Computed values

formula; space group; functional; mean distance from the Ni site to its 4 nearest neighbours [Å]
NiGa2S2Se2; C2; GGA-PBEsol; 2.272